plasma-free ALD of Mo metal on Mo(110) with Mo(CO)₆ and cyclohexa-1,3-diene, doses: 10 Pa for 2 s then 100 Pa for 10 s, with 5 s purges, chd: 1,3-cyclohexadiene
functional: a mean-field microkinetic model on optB88-vdW//rev-vdW-DF2 (worse than guessing on published processes)
remark: this model missed its lab check; the model has no sink for the precursor's carbon, so any that stays limits growth; saturation is unsure, as dense layers rebuild the surface; no growth of Mo, with solid C favoured; that may be false, as this functional puts deposition too far uphill; not yet steady
net growth per cycle (GPC) of Mo at 100 °C: 0.12 atoms/nm²